Computed values

Calculations on Rb2CaH4 (I4/mmm, tetragonal) with DFT (r2SCAN) yield a mass density of 2.41 g/cc, an energy above the convex hull of competing phases of 4 meV per atom and an atomization energy per atom of 2.28 eV/atom. Calculations on TlPdSb2O8 (P-1) with DFT (r2SCAN) yield a mass density of 7.71 g/cc and an atomization energy per atom of 3.98 eV/atom. Calculations on Zr(HPO3)2 (zirconium phosphite) (P-3m1, trigonal) with r²SCAN+D4 yield a mass density of 3.02 g/cc and an energy above the convex hull of competing phases of -28 meV per atom. Calculations on NiRhSi2 (Pmn2_1, orthorhombic) with DFT (r2SCAN) yield a mass density of 6.97 g/cc, an energy above the convex hull of competing phases of 3 meV per atom, an atomization energy per atom of 5.52 eV/atom and a DOS(EF) of 0.27 per eV per atom.